tetragonal Cr$_4$N [I4$_1$md, tetragonal] by r²SCAN → elastic shear modulus 90.8 GPa, modulus of elasticity in tension 216 GPa, negative ratio of transverse to axial strain 0.19, density 6.09 g cm⁻³, bulk modulus −V(∂P/∂V) 114 GPa, universal elastic anisotropy (A$_U$) 0.22